First-principles data

When the etch step COF2(g) → COF (on 1 Ge) + F (on 1 Ge) (COF2 breaking its C-F bond) on bare Ge(111), with adatoms and rest atoms (2×2) (A_cell = 1.66 nm²) is calculated with transition-state theory on RPBE//r²SCAN+rVV10 (remark: not checked against measurements; other bonds change too), the common logarithm of the rate in s⁻¹ per empty site for crossing the barrier from the gas at 1 Torr and 25 °C is -8.1, the common logarithm of the rate in s⁻¹ per empty site for crossing the barrier from the gas at 1 Torr and 250 °C is -4.1 and the common logarithm of the rate in s⁻¹ per empty site for crossing the barrier from the gas at 1 Torr and 600 °C is -1.6.

We ran transition-state theory on r²SCAN+rVV10 on the reaction AsH3(g) + CH3* → AsH2* + CH4(g) (exchange with a surface group; the molecule's H atom bonds to the surface group's C atom, and the rest of the molecule stays on the surface) at a surface Ga atom on GaAs (110) surface, otherwise clean (neighbouring As atom carrying H, lateral cell area 1.35 nm²) (remark: not checked against measurements) and found that its lg(r/s⁻¹) per free surface site, gas → TS, 1 Torr, 400 °C is -0.9, its lg(r/s⁻¹) per free surface site, gas → TS, 1 Torr, 550 °C is -0.4, its lg(r/s⁻¹) per free surface site, gas → TS, 1 Torr, 700 °C is 0.0, its log k (base 10, s⁻¹) referenced to the adsorbed state, T = 400 °C is 4.4, its log k (base 10, s⁻¹) referenced to the adsorbed state, T = 550 °C is 5.7 and its log k (base 10, s⁻¹) referenced to the adsorbed state, T = 700 °C is 6.6.

We ran transition-state theory on ωB97M-V//r²SCAN+rVV10 on the reaction NH3(g) + CH3* → NH2* + CH4(g) (exchange with a surface group; the molecule's H atom bonds to the surface group's C atom, and the rest of the molecule stays on the surface) at a surface Ga atom on clean GaN(10-10) but for one In atom in the closest like top site not directly bonded to the site (neighbouring N atom carrying H, lateral cell area 1.32 nm²) (remark: not checked against measurements; a higher saddle may lie on the way; the barrier may be largely the molecule's release from another site; the saddle may be that of another motion) and found that its lg(r/s⁻¹) per free surface site, gas → TS, 1 Torr, 700 °C is 3.4, its lg(r/s⁻¹) per free surface site, gas → TS, 1 Torr, 900 °C is 3.4, its lg(r/s⁻¹) per free surface site, gas → TS, 1 Torr, 1100 °C is 3.5, its log k (base 10, s⁻¹) referenced to the adsorbed state, T = 700 °C is 7.0, its log k (base 10, s⁻¹) referenced to the adsorbed state, T = 900 °C is 8.3 and its log k (base 10, s⁻¹) referenced to the adsorbed state, T = 1100 °C is 9.2.

When the reaction N-SiH2Me* + NH3 → N-SiHMe(NH2)* + H2 (co-reactant's ligand exchange; following N-H* + SiH3Me → N-SiH2Me* + H2; the grafted Si is bonded to one NH of the surface) on β-Si3N4(0001) surface with 6.0 NH2/nm² and 6.0 NH/nm² (A_cell = 1.50 nm²) is calculated with transition-state theory on r²SCAN+rVV10 (remark: this method missed its lab check on barriers), the log_10 r for barrier crossing from the gas phase (r in s⁻¹ per unoccupied site, p = 1 Torr, T = 100 °C) is -15.8, the log_10 r for barrier crossing from the gas phase (r in s⁻¹ per unoccupied site, p = 1 Torr, T = 200 °C) is -12.2, the log_10 r for barrier crossing from the gas phase (r in s⁻¹ per unoccupied site, p = 1 Torr, T = 300 °C) is -9.8, the log_10 r for barrier crossing from the gas phase (r in s⁻¹ per unoccupied site, p = 1 Torr, T = 400 °C) is -8.1, the decadic logarithm of the unimolecular rate constant (s⁻¹) for reaction of the adsorbed complex at 100 °C is -9.0 and the decadic logarithm of the unimolecular rate constant (s⁻¹) for reaction of the adsorbed complex at 200 °C is -4.7.

We ran transition-state theory on r²SCAN+rVV10 on the reaction (O)2Ti(NMe2)2* + H2O → (O)2Ti(NMe2)(OH)* + HNMe2 (co-reactant's ligand exchange; following O-H* + Ti(NMe2)4 → O-Ti(NMe2)3* + HNMe2 and then O-H* + O-Ti(NMe2)3* → (O)2Ti(NMe2)2* + HNMe2; the grafted Ti is bonded to two O of the surface) on hydroxylated anatase TiO2(001), with 4.7 terminal OH per nm² (1.28 nm² cell) (remark: this method missed its lab check on barriers; the starting fragment isn't quite the equation's) and found that its lg(r/s⁻¹) per free surface site, gas → TS, 1 Torr, 200 °C is 3.0, its lg(r/s⁻¹) per free surface site, gas → TS, 1 Torr, 300 °C is 2.6 and its lg(r/s⁻¹) per free surface site, gas → TS, 1 Torr, 400 °C is 2.3.

We ran transition-state theory on HSE06-D3(BJ)//r²SCAN+rVV10 with a ωB97M-V cluster correction on the etch step (*O)2SiF2 + Cl2(g) → (*O)SiClF2 + *OCl (Cl2 breaking the Si-O back bond; once the site has reacted with 1 HF) on α-quartz SiO2 (10-10) slab, vicinal silanol coverage 7.6 nm⁻² (A_cell = 1.31 nm²) (remark: r2SCAN+rVV10 missed its lab check on barriers; a lower path may exist) and found that its common logarithm of the rate in s⁻¹ per empty site for crossing the barrier from the gas at 1 Torr and 25 °C is -56.2, its common logarithm of the rate in s⁻¹ per empty site for crossing the barrier from the gas at 1 Torr and 250 °C is -31.2, its common logarithm of the rate in s⁻¹ per empty site for crossing the barrier from the gas at 1 Torr and 600 °C is -17.7, its decadic logarithm of the barrier-crossing rate constant in s⁻¹ from the adsorbed state at 25 °C is -51.1, its decadic logarithm of the barrier-crossing rate constant in s⁻¹ from the adsorbed state at 250 °C is -24.1 and its decadic logarithm of the barrier-crossing rate constant in s⁻¹ from the adsorbed state at 600 °C is -9.7.

We ran transition-state theory on HSE06-D3(BJ)//r²SCAN+rVV10 on the etch step H(g) → H (on its neighbour Si), with the surface's Si-Si parted (the first reaction of H• near the Si-Si back bond of (*GeCl)(*Si)2SiCl) on Si0.5Ge0.5(100)-(2×1) with one Cl per dimer atom (near the site: one Si atom starts bonded to Si at 2.36, Si at 2.36, Si at 2.39, Ge at 2.41 Å, 1.22 nm² cell) (remark: this method missed its lab check on barriers; another bond may react more easily; one random arrangement of the alloy; semilocal DFT tends to lower or remove radicals' barriers; the saddle may be that of another motion) and found that its log10 of the pseudo-first-order rate constant in s⁻¹ per free site, from the gas at 1 Torr and 25 °C is 4.5, its log10 of the pseudo-first-order rate constant in s⁻¹ per free site, from the gas at 1 Torr and 250 °C is 4.8 and its log10 of the pseudo-first-order rate constant in s⁻¹ per free site, from the gas at 1 Torr and 600 °C is 5.0.

We ran transition-state theory on HSE06-D3(BJ)//r²SCAN+rVV10 with a ωB97M-V cluster correction on the reaction SiH3Cl(g) → SiH3* + Cl* (dissociative adsorption; SiH3 goes to the Ge atom and Cl to the Sn atom) at the two atoms of one dimer (bare Ge and bare Sn) on otherwise H-covered Ge(001)-2×1 (2.56 nm² cell) (remark: r2SCAN+rVV10 missed its lab check on barriers; a lower path may exist) and found that its lg(r/s⁻¹) per free surface site, gas → TS, 1 Torr, 300 °C is -0.5, its lg(r/s⁻¹) per free surface site, gas → TS, 1 Torr, 400 °C is -0.1, its lg(r/s⁻¹) per free surface site, gas → TS, 1 Torr, 500 °C is 0.2, its log k (base 10, s⁻¹) referenced to the adsorbed state, T = 300 °C is 5.2, its log k (base 10, s⁻¹) referenced to the adsorbed state, T = 400 °C is 6.3 and its log k (base 10, s⁻¹) referenced to the adsorbed state, T = 500 °C is 7.1.